Relaxed structures from a DFT study of Zr substituting for Al at the Σ3 (112)[1-10] symmetric tilt grain boundary in CsCl-type RhAl

They can include metastable forms and reference structures, such as a clean host or a free molecule. Learned potentials proposed many of the starting structures, and made any amorphous part.

A periodic cell (Al95Rh96Zr), relaxed in r2SCAN with the first 24 atoms held:
192
Lattice="8.4246 5.159 0 -8.4246 5.159 0 0 0 29.5467" pbc="T T T"
Rh -2.107 2.631 0
Rh 2.106 2.631 0
Al -6.319 5.204 0
Al -2.106 5.204 0
Al 2.106 5.204 0
Al 6.318 5.204 0
Rh -2.106 7.79 0
Rh 2.106 7.79 0
Al 0 1.769 1.339
Al -4.212 6.928 1.339
Al 0 6.928 1.339
Al 4.212 6.928 1.339
Rh -4.213 4.329 1.374
Rh 0 4.329 1.374
Rh 4.213 4.329 1.374
Rh 0 9.488 1.374
Al 0 1.769 28.207
Rh -4.213 4.329 28.173
Rh 0 4.329 28.173
Rh 4.213 4.329 28.173
Al -4.212 6.928 28.207
Al 0 6.928 28.207
Al 4.212 6.928 28.207
Rh 0 9.488 28.173
Al -2.106 3.46 2.476
Al 2.106 3.46 2.477
Rh -6.318 6.053 2.506
Rh -2.106 6.053 2.505
Rh 2.107 6.053 2.506
Rh 6.319 6.053 2.506
Al -2.106 8.619 2.476
Al 2.107 8.619 2.477
Al 0.002 0.017 3.722
Al -4.211 5.176 3.721
Al 0.001 5.176 3.721
Al 4.214 5.176 3.721
Rh -4.211 2.59 3.77
Rh 0.001 2.59 3.77
Rh 4.213 2.59 3.769
Rh 0.001 7.749 3.769
Al -2.104 1.726 4.936
Al 2.108 1.725 4.936
Rh -6.316 4.309 4.946
Rh -2.104 4.309 4.946
Rh 2.108 4.309 4.947
Rh 6.32 4.309 4.945
Al -2.104 6.883 4.933
Al 2.108 6.884 4.936
Rh 0.003 0.859 6.166
Al -4.21 3.446 6.165
Al 0.002 3.446 6.165
Al 4.214 3.446 6.163
Rh -4.21 6.018 6.165
Rh 0.003 6.018 6.165
Rh 4.215 6.018 6.166
Al 0.004 8.605 6.162
Rh -2.103 2.58 7.372
Rh 2.109 2.578 7.375
Al -6.314 5.158 7.373
Al -2.103 5.157 7.372
Al 2.109 5.158 7.373
Al 6.322 5.159 7.369
Rh -2.103 7.736 7.367
Rh 2.11 7.737 7.375
Al 0.004 1.713 8.585
Rh -4.208 4.299 8.584
Rh 0.005 4.298 8.583
Rh 4.214 4.297 8.58
Al -4.209 6.869 8.582
Al 0.005 6.869 8.582
Al 4.216 6.872 8.585
Rh 0.006 9.456 8.58
Al -2.101 3.432 9.812
Al 2.111 3.432 9.814
Rh -6.312 6.006 9.805
Rh -2.101 6.005 9.8
Rh 2.109 6.006 9.805
Rh 6.323 6.008 9.792
Al -2.101 8.584 9.781
Al 2.112 8.591 9.814
Rh 0.008 2.568 10.983
Al -4.204 5.14 11.032
Al 0.004 5.14 11.032
Al 4.212 5.142 11.021
Rh -4.203 7.725 10.979
Rh 0.003 7.726 10.979
Rh 4.217 7.727 10.983
Al 0.011 10.301 11.021
Rh 6.325 4.245 12.191
Rh -6.307 4.262 12.249
Rh -2.1 4.267 12.246
Rh 2.108 4.262 12.249
Al -2.099 1.714 12.254
Al 2.131 1.703 12.271
Al -2.099 6.846 12.273
Al 2.095 6.862 12.27
Rh 0.031 0.837 13.375
Al -4.21 3.394 13.425
Al 0.011 3.394 13.425
Al 4.189 3.366 13.418
Rh -4.203 5.981 13.392
Rh 0.006 5.982 13.392
Rh 4.197 5.997 13.376
Al 0.036 8.525 13.418
Rh 2.102 2.524 14.773
Rh -2.097 2.598 14.773
Al -6.31 5.108 14.773
Al -2.097 5.111 14.773
Al 2.115 5.108 14.774
Zr 6.325 5.099 14.773
Rh -2.099 7.639 14.774
Rh 2.127 7.684 14.774
Al -4.21 3.395 16.121
Al 0.011 3.395 16.122
Al 4.189 3.367 16.129
Al 0.036 8.526 16.129
Rh 0.03 0.838 16.171
Rh -4.204 5.982 16.155
Rh 0.006 5.983 16.155
Rh 4.196 5.998 16.171
Al -2.099 1.715 17.293
Al 2.13 1.704 17.277
Rh -6.307 4.263 17.297
Rh -2.1 4.268 17.301
Rh 2.108 4.263 17.297
Al -2.099 6.847 17.274
Al 2.095 6.862 17.277
Rh 6.324 4.246 17.356
Al -4.205 5.141 18.515
Al 0.003 5.141 18.515
Al 4.212 5.143 18.526
Al 0.011 10.302 18.526
Rh 0.007 2.569 18.564
Rh -4.203 7.726 18.568
Rh 0.003 7.727 18.568
Rh 4.217 7.729 18.564
Al -2.101 3.433 19.735
Al 2.111 3.433 19.733
Rh -6.312 6.007 19.742
Rh -2.101 6.007 19.747
Rh 2.109 6.008 19.742
Al 2.112 8.592 19.733
Rh 6.323 6.009 19.755
Al -2.101 8.585 19.766
Al 0.004 1.714 20.962
Rh -4.209 4.3 20.963
Rh 0.005 4.299 20.963
Rh 4.214 4.298 20.967
Al -4.209 6.87 20.965
Al 0.005 6.87 20.965
Al 4.216 6.873 20.962
Rh 0.006 9.457 20.967
Rh -2.103 2.581 22.175
Rh 2.109 2.579 22.172
Al -6.314 5.159 22.173
Al -2.103 5.158 22.174
Al 2.108 5.159 22.173
Al 6.322 5.16 22.178
Rh -2.103 7.737 22.18
Rh 2.11 7.738 22.171
Rh 0.003 0.86 23.381
Al -4.21 3.447 23.382
Al 0.002 3.447 23.382
Al 4.214 3.447 23.384
Rh -4.21 6.019 23.382
Rh 0.003 6.019 23.382
Rh 4.215 6.019 23.381
Al 0.004 8.605 23.384
Al -2.104 1.726 24.611
Al 2.108 1.726 24.61
Rh -6.316 4.31 24.601
Rh -2.104 4.31 24.601
Rh 2.108 4.31 24.6
Rh 6.32 4.31 24.602
Al -2.104 6.884 24.614
Al 2.108 6.885 24.61
Al 0.002 0.018 25.825
Rh -4.211 2.591 25.777
Rh 0.001 2.591 25.777
Rh 4.213 2.591 25.777
Al -4.211 5.176 25.826
Al 0.002 5.176 25.826
Al 4.214 5.177 25.825
Rh 0.001 7.75 25.778
Rh -6.318 6.054 27.04
Rh -2.105 6.054 27.041
Rh 2.107 6.054 27.04
Rh 6.319 6.054 27.041
Al -2.106 3.46 27.07
Al 2.107 3.46 27.07
Al -2.105 8.619 27.071
Al 2.107 8.619 27.07

A periodic cell (Al95Rh96Zr), relaxed in r2SCAN with the first 24 atoms held:
192
Lattice="8.4246 5.159 0 -8.4246 5.159 0 0 0 29.5467" pbc="T T T"
Rh -2.107 2.631 0
Rh 2.106 2.631 0
Al -6.319 5.204 0
Al -2.106 5.204 0
Al 2.106 5.204 0
Al 6.318 5.204 0
Rh -2.106 7.79 0
Rh 2.106 7.79 0
Al 0 1.769 1.339
Al -4.212 6.928 1.339
Al 0 6.928 1.339
Al 4.212 6.928 1.339
Rh -4.213 4.329 1.374
Rh 0 4.329 1.374
Rh 4.213 4.329 1.374
Rh 0 9.488 1.374
Al 0 1.769 28.207
Rh -4.213 4.329 28.173
Rh 0 4.329 28.173
Rh 4.213 4.329 28.173
Al -4.212 6.928 28.207
Al 0 6.928 28.207
Al 4.212 6.928 28.207
Rh 0 9.488 28.173
Al -2.105 3.464 2.476
Al 2.107 3.464 2.477
Rh -6.318 6.057 2.506
Rh -2.105 6.057 2.506
Rh 2.107 6.057 2.506
Rh 6.319 6.057 2.506
Al -2.105 8.623 2.477
Al 2.107 8.623 2.476
Al 0.002 0.024 3.721
Al -4.21 5.183 3.72
Al 0.002 5.183 3.721
Al 4.214 5.183 3.721
Rh -4.211 2.598 3.769
Rh 0.002 2.597 3.77
Rh 4.214 2.597 3.769
Rh 0.002 7.756 3.769
Al -2.103 1.736 4.936
Al 2.109 1.736 4.936
Rh -6.315 4.32 4.944
Rh -2.103 4.32 4.945
Rh 2.109 4.32 4.946
Rh 6.321 4.32 4.946
Al -2.103 6.895 4.936
Al 2.109 6.895 4.936
Rh 0.004 0.873 6.166
Al -4.208 3.459 6.162
Al 0.004 3.459 6.164
Al 4.216 3.46 6.162
Rh -4.208 6.031 6.163
Rh 0.004 6.032 6.166
Rh 4.216 6.032 6.164
Al 0.004 8.618 6.163
Rh -2.101 2.596 7.372
Rh 2.111 2.595 7.372
Al -6.314 5.173 7.371
Al -2.1 5.173 7.372
Al 2.111 5.175 7.373
Al 6.324 5.175 7.373
Rh -2.101 7.754 7.372
Rh 2.111 7.755 7.371
Al 0.007 1.732 8.584
Rh -4.206 4.317 8.579
Rh 0.005 4.316 8.582
Rh 4.219 4.315 8.58
Al -4.206 6.889 8.572
Al 0.006 6.891 8.584
Al 4.219 6.891 8.583
Rh 0.007 9.475 8.582
Al -2.099 3.451 9.811
Al 2.112 3.454 9.81
Rh -6.307 6.028 9.798
Rh -2.103 6.029 9.798
Rh 2.111 6.031 9.797
Rh 6.329 6.031 9.796
Al -2.097 8.613 9.811
Al 2.115 8.61 9.81
Rh -4.203 2.6 10.978
Rh 0.005 2.589 10.982
Rh 4.22 2.587 10.981
Al -8.393 5.174 11.022
Al -4.204 5.159 11.02
Al -0.015 5.174 11.022
Al 4.22 5.181 11.014
Rh 0.013 7.749 10.981
Rh -6.314 4.279 12.245
Rh -2.092 4.278 12.245
Rh 2.059 4.309 12.228
Rh 6.385 4.309 12.228
Al -2.085 1.727 12.277
Al 2.098 1.708 12.276
Al -2.08 6.867 12.275
Al 2.104 6.887 12.276
Rh 0.017 0.86 13.395
Al -4.203 3.428 13.429
Al -0.011 3.417 13.44
Rh -4.202 5.953 13.379
Rh 0.003 6.02 13.394
Rh 4.223 6.077 13.366
Al 0.029 8.577 13.441
Zr 4.221 3.452 13.539
Rh 2.025 2.547 14.824
Rh -2.1 2.553 14.777
Al -6.309 5.134 14.78
Al -2.093 5.134 14.78
Al 2.057 5.151 14.8
Al 6.388 5.152 14.799
Rh -2.004 7.706 14.824
Rh 2.123 7.712 14.776
Al -4.203 3.37 16.112
Al -0.017 3.392 16.136
Rh 4.222 5.926 16.131
Al 0.035 8.551 16.136
Rh 0.002 0.822 16.175
Rh -4.204 6.006 16.152
Rh 0.016 5.981 16.175
Al 4.221 3.362 16.29
Al -2.109 1.687 17.259
Al 2.107 1.683 17.282
Rh -6.298 4.256 17.297
Rh -2.109 4.256 17.296
Rh 2.099 4.252 17.324
Rh 6.342 4.252 17.323
Al -2.091 6.842 17.282
Al 2.127 6.846 17.26
Al -4.205 5.132 18.508
Al 0 5.133 18.523
Al 4.219 5.136 18.522
Rh 4.22 7.709 18.547
Al 0.014 10.292 18.523
Rh 0.001 2.558 18.568
Rh -4.205 7.705 18.607
Rh 0.015 7.717 18.568
Al -2.102 3.423 19.73
Al 2.105 3.424 19.743
Rh -6.312 5.996 19.748
Rh -2.1 5.996 19.748
Rh 2.114 6 19.743
Rh 6.323 6 19.743
Al -2.092 8.583 19.743
Al 2.115 8.582 19.73
Al 0.005 1.704 20.963
Rh -4.207 4.285 20.957
Rh 0.004 4.291 20.966
Rh 4.218 4.29 20.969
Al -4.207 6.856 20.983
Al 0.007 6.863 20.963
Al 4.218 6.862 20.959
Rh 0.007 9.45 20.966
Rh -2.102 2.572 22.171
Rh 2.11 2.571 22.176
Al -6.314 5.15 22.174
Al -2.101 5.15 22.174
Al 2.111 5.152 22.172
Al 6.323 5.152 22.172
Rh -2.1 7.73 22.176
Rh 2.111 7.731 22.171
Rh 0.003 0.854 23.381
Al -4.209 3.439 23.38
Al 0.003 3.44 23.383
Al 4.216 3.441 23.385
Rh -4.208 6.01 23.384
Rh 0.004 6.013 23.381
Rh 4.216 6.013 23.381
Al 0.005 8.599 23.383
Al -2.104 1.721 24.61
Al 2.108 1.721 24.611
Rh -6.316 4.304 24.6
Rh -2.104 4.304 24.6
Rh 2.109 4.305 24.601
Rh 6.321 4.305 24.601
Al -2.103 6.88 24.612
Al 2.109 6.88 24.61
Al 0.002 0.014 25.825
Rh -4.211 2.587 25.777
Rh 0.001 2.587 25.777
Rh 4.214 2.587 25.777
Al -4.21 5.172 25.826
Al 0.002 5.173 25.825
Al 4.214 5.173 25.825
Rh 0.002 7.747 25.777
Rh -6.317 6.052 27.041
Rh -2.105 6.051 27.04
Rh 2.107 6.052 27.04
Rh 6.319 6.052 27.04
Al -2.105 3.458 27.07
Al 2.107 3.458 27.07
Al -2.105 8.617 27.07
Al 2.107 8.617 27.07

A periodic cell (Al95Rh96Zr), relaxed in r2SCAN with the first 24 atoms held:
192
Lattice="8.4246 5.159 0 -8.4246 5.159 0 0 0 29.5467" pbc="T T T"
Rh -2.107 2.631 0
Rh 2.106 2.631 0
Al -6.319 5.204 0
Al -2.106 5.204 0
Al 2.106 5.204 0
Al 6.318 5.204 0
Rh -2.106 7.79 0
Rh 2.106 7.79 0
Al 0 1.769 1.339
Al -4.212 6.928 1.339
Al 0 6.928 1.339
Al 4.212 6.928 1.339
Rh -4.213 4.329 1.374
Rh 0 4.329 1.374
Rh 4.213 4.329 1.374
Rh 0 9.488 1.374
Al 0 1.769 28.207
Rh -4.213 4.329 28.173
Rh 0 4.329 28.173
Rh 4.213 4.329 28.173
Al -4.212 6.928 28.207
Al 0 6.928 28.207
Al 4.212 6.928 28.207
Rh 0 9.488 28.173
Al -2.105 3.46 2.474
Al 2.107 3.461 2.477
Rh -6.318 6.054 2.506
Rh -2.105 6.054 2.505
Rh 2.107 6.054 2.505
Rh 6.319 6.054 2.505
Al -2.105 8.62 2.476
Al 2.107 8.62 2.477
Al 0.002 0.019 3.722
Al -4.211 5.178 3.721
Al 0.003 5.178 3.721
Al 4.214 5.178 3.722
Rh -4.211 2.592 3.768
Rh 0.002 2.592 3.768
Rh 4.213 2.592 3.77
Rh 0.002 7.752 3.77
Al -2.104 1.728 4.936
Al 2.108 1.728 4.935
Rh -6.316 4.313 4.947
Rh -2.103 4.311 4.942
Rh 2.109 4.313 4.946
Rh 6.321 4.314 4.945
Al -2.103 6.889 4.933
Al 2.109 6.888 4.935
Rh 0.004 0.864 6.165
Al -4.21 3.448 6.162
Al 0.005 3.448 6.162
Al 4.216 3.451 6.165
Rh -4.209 6.022 6.165
Rh 0.005 6.023 6.165
Rh 4.216 6.023 6.165
Al 0.004 8.61 6.165
Rh -2.101 2.582 7.373
Rh 2.111 2.582 7.373
Al -6.314 5.163 7.374
Al -2.101 5.156 7.35
Al 2.111 5.162 7.374
Al 6.323 5.163 7.374
Rh -2.101 7.745 7.367
Rh 2.111 7.741 7.373
Al 0.004 1.716 8.586
Rh -4.206 4.299 8.579
Rh 0.005 4.299 8.579
Rh 4.216 4.306 8.583
Al -4.211 6.877 8.585
Al 0.01 6.877 8.585
Al 4.221 6.875 8.586
Rh 0.008 9.464 8.583
Al -2.099 3.433 9.816
Al 2.094 3.445 9.806
Rh -6.318 6.012 9.804
Rh -2.1 5.995 9.758
Rh 2.12 6.013 9.804
Rh 6.326 6.016 9.806
Al -2.1 8.609 9.805
Al 2.133 8.604 9.806
Rh 0.007 2.567 10.992
Rh 4.175 2.589 10.979
Al -4.227 5.13 11.029
Al 0.03 5.13 11.029
Al 4.215 5.15 11.04
Rh 0.054 7.749 10.98
Rh 4.221 7.727 10.992
Al 0.012 10.309 11.04
Al -2.097 1.696 12.298
Al 2.103 1.707 12.287
Rh -2.098 4.207 12.278
Rh -6.309 4.267 12.258
Rh 2.113 4.266 12.258
Rh 6.327 4.326 12.273
Zr -2.098 6.845 12.32
Al 2.127 6.866 12.287
Rh 0.016 0.84 13.405
Al -4.213 3.379 13.446
Al 0.017 3.38 13.445
Rh -4.273 5.957 13.442
Rh 0.081 5.958 13.442
Rh 4.215 5.999 13.404
Al 4.185 3.42 13.464
Al 0.044 8.58 13.464
Rh -2.096 2.525 14.793
Rh 2.111 2.536 14.796
Al -6.338 5.113 14.81
Al -2.096 5.098 14.83
Al 2.147 5.113 14.809
Al 6.328 5.123 14.799
Rh 2.122 7.696 14.795
Rh -2.094 7.704 14.853
Al -4.202 3.398 16.13
Al 0.007 3.398 16.13
Al 4.221 3.398 16.148
Al 0.009 8.557 16.148
Rh 0.006 0.837 16.168
Rh -4.206 5.997 16.179
Rh 0.012 5.997 16.18
Rh 4.224 5.996 16.168
Al -2.098 1.705 17.278
Al 2.111 1.706 17.277
Rh -6.308 4.271 17.306
Rh -2.098 4.267 17.309
Rh 2.112 4.271 17.306
Rh 6.326 4.277 17.32
Al -2.098 6.86 17.297
Al 2.118 6.865 17.277
Al -4.205 5.148 18.524
Al 0.007 5.148 18.524
Al 4.219 5.15 18.522
Al 0.007 10.309 18.522
Rh -4.205 2.576 18.567
Rh 0.008 2.576 18.567
Rh -4.207 7.734 18.574
Rh 0.01 7.734 18.574
Al -2.099 3.437 19.74
Al 2.112 3.438 19.739
Rh -6.313 6.013 19.747
Rh 2.114 6.013 19.747
Al -2.099 8.598 19.741
Al 2.114 8.597 19.739
Rh -2.1 6.012 19.751
Rh 6.325 6.016 19.75
Al 0.005 1.718 20.964
Rh -4.207 4.303 20.967
Rh 0.006 4.303 20.967
Rh 4.217 4.304 20.967
Al -4.207 6.876 20.967
Al 0.006 6.876 20.966
Al 4.218 6.877 20.965
Rh 0.006 9.463 20.967
Rh -2.102 2.584 22.175
Rh 2.11 2.583 22.174
Al -6.314 5.163 22.175
Al -2.102 5.162 22.177
Al 2.111 5.162 22.175
Al 6.323 5.163 22.175
Rh -2.101 7.742 22.175
Rh 2.111 7.742 22.174
Rh 0.004 0.863 23.382
Al -4.209 3.449 23.384
Al 0.004 3.449 23.384
Al 4.216 3.45 23.384
Rh -4.209 6.022 23.383
Rh 0.004 6.022 23.383
Rh 4.216 6.022 23.382
Al 0.004 8.609 23.384
Al -2.104 1.728 24.611
Al 2.109 1.728 24.611
Rh -6.316 4.312 24.601
Rh -2.103 4.312 24.602
Rh 2.109 4.312 24.601
Rh 6.321 4.312 24.602
Al -2.104 6.887 24.611
Al 2.109 6.887 24.611
Al 0.002 0.019 25.826
Rh -4.211 2.592 25.777
Rh 0.002 2.592 25.777
Rh 4.214 2.592 25.777
Al -4.21 5.178 25.826
Al 0.002 5.177 25.826
Al 4.214 5.178 25.826
Rh 0.002 7.751 25.777
Rh -6.317 6.054 27.041
Rh -2.105 6.054 27.04
Rh 2.107 6.054 27.041
Rh 6.319 6.054 27.041
Al -2.105 3.461 27.071
Al 2.107 3.461 27.071
Al -2.105 8.62 27.07
Al 2.107 8.62 27.07

A slab (Al95Rh96Zr), relaxed in r2SCAN with the first 24 atoms held:
192
Lattice="8.4246 5.159 0 -8.4246 5.159 0 0 0 41.01" pbc="T T F"
Rh -4.213 4.344 18.525
Rh 0 4.344 18.525
Rh 4.213 4.344 18.525
Rh 0 9.503 18.525
Al 0 1.785 18.557
Al -4.212 6.944 18.557
Al 0 6.944 18.557
Al 4.212 6.944 18.557
Rh -2.107 2.648 19.896
Rh 2.106 2.648 19.896
Al -6.319 5.22 19.896
Al -2.106 5.22 19.896
Al 2.106 5.22 19.896
Al 6.318 5.22 19.896
Rh -2.106 7.807 19.896
Rh 2.106 7.807 19.896
Al 0 1.784 21.236
Al -4.212 6.943 21.236
Al 0 6.943 21.236
Al 4.212 6.943 21.236
Rh -4.213 4.344 21.27
Rh 0 4.344 21.27
Rh 4.213 4.344 21.27
Rh 0 9.503 21.27
Al -4.217 3.421 6.513
Al -0.005 3.421 6.513
Al 4.207 3.421 6.513
Al -0.005 8.579 6.513
Rh -0.005 0.831 6.588
Rh -4.217 5.99 6.588
Rh -0.005 5.99 6.588
Rh 4.207 5.99 6.588
Al -2.112 1.673 7.527
Al 2.1 1.673 7.527
Al -2.112 6.832 7.527
Al 2.1 6.832 7.527
Rh -6.324 4.229 7.652
Rh -2.111 4.229 7.652
Rh 2.101 4.229 7.652
Rh 6.313 4.229 7.652
Rh -0.007 2.566 8.916
Al -4.219 5.152 8.858
Al -0.007 5.152 8.858
Al 4.206 5.152 8.858
Rh -4.219 7.725 8.916
Rh -0.007 7.725 8.916
Rh 4.205 7.725 8.916
Al -0.007 10.311 8.858
Al -2.113 3.438 10.039
Al 2.099 3.438 10.039
Al -2.113 8.597 10.039
Al 2.1 8.597 10.039
Rh -6.325 6.021 10.101
Rh -2.113 6.021 10.101
Rh 2.1 6.021 10.101
Rh 6.312 6.021 10.101
Al -0.006 1.72 11.295
Rh -4.218 4.3 11.305
Rh -0.006 4.3 11.305
Rh 4.206 4.3 11.305
Al -4.218 6.88 11.295
Al -0.006 6.879 11.295
Al 4.207 6.879 11.295
Rh -0.006 9.459 11.305
Rh -2.112 2.599 12.522
Rh 2.101 2.599 12.522
Al -6.324 5.17 12.501
Al -2.111 5.17 12.501
Al 2.101 5.171 12.501
Al 6.313 5.171 12.501
Rh -2.112 7.758 12.522
Rh 2.101 7.758 12.522
Rh -0.004 0.873 13.722
Al -4.216 3.46 13.721
Al -0.004 3.46 13.721
Al 4.208 3.46 13.721
Rh -4.217 6.032 13.722
Rh -0.004 6.032 13.722
Rh 4.208 6.032 13.722
Al -0.004 8.619 13.721
Al -2.109 1.742 14.948
Al 2.103 1.742 14.948
Rh -6.322 4.328 14.946
Rh -2.109 4.328 14.946
Rh 2.103 4.328 14.946
Rh 6.315 4.328 14.946
Al -2.109 6.901 14.948
Al 2.103 6.901 14.948
Rh -4.214 2.606 16.123
Rh -0.002 2.606 16.123
Rh 4.21 2.606 16.123
Rh -0.002 7.765 16.123
Al -0.002 0.033 16.169
Al -4.215 5.192 16.169
Al -0.002 5.192 16.169
Al 4.21 5.192 16.169
Al -2.107 3.476 17.413
Al 2.105 3.476 17.414
Rh -6.319 6.069 17.387
Rh -2.107 6.069 17.387
Rh 2.105 6.069 17.387
Rh 6.317 6.069 17.387
Al -2.107 8.635 17.414
Al 2.105 8.635 17.413
Al -2.107 3.475 22.377
Al 2.106 3.475 22.377
Rh -6.319 6.068 22.407
Rh -2.107 6.069 22.407
Rh 2.105 6.068 22.407
Rh 6.317 6.068 22.407
Al -2.107 8.634 22.377
Al 2.105 8.634 22.377
Al -0.002 0.032 23.625
Al -4.214 5.192 23.625
Al -0.002 5.191 23.624
Al 4.21 5.191 23.625
Rh -4.214 2.606 23.671
Rh -0.002 2.606 23.671
Rh 4.21 2.607 23.672
Rh -0.002 7.765 23.672
Al -2.11 1.74 24.84
Al 2.103 1.74 24.842
Al -2.11 6.899 24.841
Al 2.104 6.898 24.84
Rh -6.322 4.324 24.851
Rh -2.109 4.324 24.851
Rh 2.103 4.324 24.852
Rh 6.315 4.324 24.852
Rh -0.005 0.877 26.071
Al -4.216 3.461 26.073
Al -0.004 3.461 26.073
Al 4.208 3.462 26.077
Rh -4.216 6.036 26.071
Rh -0.004 6.035 26.071
Rh 4.208 6.035 26.072
Al -0.004 8.62 26.073
Rh -2.112 2.59 27.28
Rh 2.101 2.592 27.282
Al -6.324 5.171 27.28
Al -2.111 5.171 27.28
Al 2.103 5.17 27.283
Al 6.311 5.171 27.283
Rh 2.101 7.748 27.28
Rh -2.111 7.751 27.282
Al -0.008 1.726 28.506
Rh -4.219 4.311 28.487
Rh -0.006 4.314 28.487
Rh 4.207 4.312 28.497
Al -4.218 6.888 28.506
Al -0.004 6.885 28.506
Al 4.206 6.883 28.515
Rh -0.007 9.473 28.487
Al -2.115 3.432 29.708
Al 2.103 3.436 29.725
Rh -6.321 6.017 29.698
Rh -2.118 6.018 29.698
Rh 2.102 6.01 29.708
Rh 6.309 6.01 29.709
Al -2.116 8.595 29.725
Al 2.102 8.591 29.708
Rh -0.012 2.58 30.898
Rh -4.22 7.728 30.925
Rh -0.003 7.739 30.898
Rh 4.204 7.738 30.913
Al 4.205 5.145 31
Al -8.418 5.16 30.952
Al -4.22 5.156 30.961
Al -0.022 5.16 30.952
Al -2.118 1.706 32.15
Rh -6.316 4.287 32.084
Rh -2.125 4.285 32.083
Rh 2.059 4.282 32.114
Rh 6.349 4.281 32.114
Al 2.101 6.866 32.15
Al 2.1 1.708 32.165
Al -2.116 6.866 32.165
Rh -0.001 0.802 33.331
Rh -0.015 5.961 33.332
Al -0.059 3.42 33.437
Rh -4.219 5.888 33.39
Rh 4.204 5.989 33.39
Al 0.042 8.58 33.438
Al -4.221 3.385 33.508
Zr 4.204 3.389 33.692
Rh -2.106 2.553 34.421
Rh 2.09 7.712 34.42
Rh 1.945 2.543 34.492
Al -6.361 5.121 34.504
Al -2.08 5.119 34.503
Rh -1.962 7.701 34.493
Al 2.013 5.178 34.566
Al 6.395 5.177 34.563
